DFT results

With r²SCAN, we obtain for lattice diffusion of C in fcc Ir (remark: this method missed its lab check) an energy of the substitutional C above the most stable state of C there of 0.56 eV and an energy of the interstitial C above the most stable state of C there of 0.00 eV. With r²SCAN, we obtain for migration of C atoms along the symmetric Σ7 [-111] tilt grain boundary on the (321) plane in fcc Cu (remark: this method missed its lab check) an energy of the substitutional C above the most stable state of C there of 0.32 eV and an energy of the interstitial C above the most stable state of C there of 0.00 eV.